Simulation summary

- Na$_{2}$TlPuBr$_{6}$ (No. 146): r2SCAN+rVV10 separation of the two highest valence bands in the VBM spin channel 0.17 eV, separation of the valence-band edges of the two spin channels 1.09 eV
- CsLiAmO3 (Cmcm): r2SCAN meta-GGA net spin moment 0.8 Bohr magnetons per atom
- vacancy-ordered double perovskite Cs$_{2}$WCl$_{6}$: r2SCAN+U+rVV10 conduction-band density-of-states effective mass 7.1 m0, N$_{C}$ (300 K) 4.8e+20 cm^-3, separation between the lowest conduction band and the next one of the same spin 0.92 eV, effective mass (holes) 6.3 m0, hole DOS effective mass 6.0 m0, valence band effective density of states N$_{v}$ at room temperature 3.7e+20 cm^-3
- SrAg$_{2}$SiSe$_{2}$S$_{2}$ (No. 5): r2SCAN meta-GGA absolute value of the nuclear quadrupole coupling constant of sulfur 16.0 MHz, highest NQR transition frequency for S 8.62 MHz
- GdRh$_{2}$B$_{2}$C (No. 139): r2SCAN meta-GGA occupation n_2p per B atom 2.4, centre of gravity of the occupied B 2p states with respect to the Fermi energy -4.49 eV, occupation n_2p per C atom 3.3, centre of gravity of the occupied C 2p states with respect to the Fermi energy -4.21 eV
- ZnBeS$_{2}$ (No. 8): HSE06 hybrid DFT calculated minimum vertical gap between the valence and conduction bands 4.52 eV, calculated electronic band gap E$_{g}$ with SOC included 4.47 eV
- kalininite (ZnCr$_{2}$S$_{4}$): r2SCAN meta-GGA Curie–Weiss temperature 98 K; vs measured: Curie-Weiss temperature = 10 K (fit above 100 K)
- Mn$_{2}$CrAl (No. 123): r2SCAN meta-GGA average Mn Bader charge -0.23 e, average Cr Bader charge 0.17 e, average Al Bader charge 0.29 e
- Ga$_{2}$Po$_{5}$ (No. 87): r2SCAN+rVV10 shifted to the HSE06 gap long-wavelength limit of the optical refractive index n$_{∞}$ 4.19, ion-clamped dielectric constant 17.6, optical constant n at 589 nm 5.59, Δn (long-wavelength limit) 0.879, Δn(589 nm) 1.436, direct absorption onset at α = 1 μm⁻¹ 1.05 eV
- C$_{8}$H$_{20}$ClCrNO$_{3}$ (No. 5): r2SCAN+rVV10 mean Bader atomic volume of nitrogen 7.2 Å^3, mean Bader atomic volume of hydrogen 5.7 Å^3, mean Bader atomic volume of chromium 7.7 Å^3, mean Bader atomic volume of carbon 8.5 Å^3, mean Bader atomic volume of oxygen 17.7 Å^3, mean Bader atomic volume of chlorine 31.6 Å^3
- SrMg$_{2}$Zn$_{2}$ (No. 12): r2SCAN meta-GGA mean Bader atomic volume of strontium 22.4 Å^3, mean Bader atomic volume of magnesium 16.6 Å^3, mean Bader atomic volume of zinc 34.9 Å^3
- PdCu$_{6}$Zn$_{2}$ (No. 71): r2SCAN meta-GGA imaginary part of the interband dielectric function at 0.5 eV 77, imaginary part of the interband dielectric function at 0.75 eV 36, imaginary part of the interband dielectric function at 1 eV 28, imaginary part of the interband dielectric function at 1.25 eV 18, imaginary part of the interband dielectric function at 1.5 eV 14, imaginary part of the interband dielectric function at 2 eV 10